DFT results

r2SCAN+U predicts that Ni6O7 [P-1] (at 300 K) has a wavenumber below which vibrational modes carry 50% of the heat current of 83 1/cm and a wavenumber below which vibrational modes carry 90% of the heat current of 158 1/cm.